First-principles data

compound; symmetry; case; method; remark; result
β-Si3N4; -; point defect Zr_Si, charge -1, spin 1/2, about Cs symmetry, nucleus: Si with 4 N at 1.73 to 1.74 Å, 4.59 Å from the atom with the most spin; HSE06 hybrid DFT; -; "N↑ − N↓ in the atom's Voronoi cell 0.015 electrons; local s-channel spin population (PAW-sphere projection) 0.005 electrons; net p-electron spin within the atom's projector augmented-wave sphere 0.008 electrons; d-orbital spin population in the atom's PAW sphere 0.001 electrons"
ZrHfO4; #7; point defect V_Zr, polar orthorhombic phase, Hf and Zr in alternate (001) planes, charge -1, spin 1/2, about C1 symmetry, nucleus: Hf with 7 O at 2.05 to 2.32 Å, 4.18 Å from the atom with the most spin; DD-PBE0 on HSE06 geometries; the state is in doubt; N↑ − N↓ in the atom's Voronoi cell 0.000 electrons
4H-SiC; #186; B_Si–O_C pair, 4H polytype, charge 0, spin 1/2, on the hexagonal site of C and the quasi-cubic site of Si, about Cs symmetry, nucleus: Si with 4 C at 1.88 to 1.90 Å, 2.64 Å from the atom with the most spin, mean of 2 alike; PBEsol on HSE06 geometries; -; N↑ − N↓ in the atom's Voronoi cell 0.029 electrons
diamond cubic Si; -; point defect Hf_i, charge +1, spin 3/2, about Td symmetry, nucleus: Si with 4 Si at 2.32 to 2.35 Å, 4.84 Å from the atom with the most spin, mean of 4 alike; DD-PBE0 on HSE06 geometries; -; N↑ − N↓ in the atom's Voronoi cell 0.017 electrons
α-quartz SiO2; #154; C_O–C_O pair, charge +1, spin 1/2, about C1 symmetry, nucleus: Si with 3 O at 1.59 to 1.60 Å and 1 C at 1.88 Å, 3.08 Å from the atom with the most spin; HSE06 hybrid DFT; this charge is never the stable one; "N↑ − N↓ in the atom's Voronoi cell 0.042 electrons; local s-channel spin population (PAW-sphere projection) 0.010 electrons; net p-electron spin within the atom's projector augmented-wave sphere 0.019 electrons; d-orbital spin population in the atom's PAW sphere 0.008 electrons"
monoclinic HfO2; -; point defect Au_Hf, charge -2, spin 1/2, about C1 symmetry, nucleus: Hf with 7 O at 1.99 to 2.27 Å, 3.66 Å from the atom with the most spin; r²SCAN on HSE06 geometries; -; N↑ − N↓ in the atom's Voronoi cell 0.007 electrons
rutile SnO2; P42/mnm; N on O's site, charge +1, spin 1, about Cs symmetry, nucleus: Sn with 5 O at 1.99 to 2.06 Å and 1 N at 2.43 Å, 2.43 Å from the atom with the most spin; PBEsol on HSE06 geometries; this charge is never the stable one; N↑ − N↓ in the atom's Voronoi cell 0.009 electrons
ZB InP; -; point defect P_i, charge 0, spin 1/2, about Cs symmetry, nucleus: In with 5 P at 2.53 to 2.93 Å, 2.93 Å from the atom with the most spin, mean of 2 alike; r²SCAN on HSE06 geometries; -; N↑ − N↓ in the atom's Voronoi cell 0.012 electrons
zinc-blende SiGe; #216; point defect Cu_Si, an ordered alloy, charge 0, spin 1/2, about Cs symmetry, nucleus: Ge with 1 Cu at 2.33 Å and 3 Si at 2.38 to 2.41 Å, 3.85 Å from the atom with the most spin; r²SCAN on HSE06 geometries; "not the lowest state that a search found; not HSE06's ground state; probably depends on the cell's size; a mean over unlike nuclei or directions; sensitive to the k-mesh"; N↑ − N↓ in the atom's Voronoi cell 0.070 electrons
zircon-type HfSiO4; -; V_O–H_i pair, charge -2, spin 1/2, about C1 symmetry, nucleus: Si with 3 O at 1.70 to 1.72 Å, 2.7 Å from the atom with the most spin; HSE06 hybrid DFT; -; "N↑ − N↓ in the atom's Voronoi cell 0.087 electrons; local s-channel spin population (PAW-sphere projection) -0.005 electrons; net p-electron spin within the atom's projector augmented-wave sphere 0.010 electrons; d-orbital spin population in the atom's PAW sphere 0.014 electrons"
zinc-blende GaP; F-43m; vacancy of P, charge 0, spin 1/2, about Cs symmetry, nucleus: Ga with 4 P at 2.36 to 2.37 Å, 3.92 Å from the atom with the most spin, mean of 2 alike; HSE06 hybrid DFT; this charge is never the stable one; "N↑ − N↓ in the atom's Voronoi cell 0.014 electrons; local s-channel spin population (PAW-sphere projection) 0.004 electrons; net p-electron spin within the atom's projector augmented-wave sphere 0.007 electrons; d-orbital spin population in the atom's PAW sphere 0.002 electrons"
hexagonal La2O3; -; V_O–V_O pair, charge -2, spin 1, on the O site with 6 La at a mean 2.73 Å and the O site with 4 La at a mean 2.39 Å, about Cs symmetry, nucleus: La with 5 O at 2.35 to 2.88 Å, 3.81 Å from the atom with the most spin, mean of 2 alike; PBEsol on HSE06 geometries; -; N↑ − N↓ in the atom's Voronoi cell 0.165 electrons